Calculated properties

With r²SCAN+rVV10, we obtain for initially bare Nb(110), after adsorbing 1.1 N per nm² (0.92 nm² cell) (remark: from a provisional projection) a N-Nb ICOHP (avg.), added N attached to 5 Nb of -3.71 eV and an average N–Nb ICOBI of added N atoms coordinated to 5 Nb of 0.54.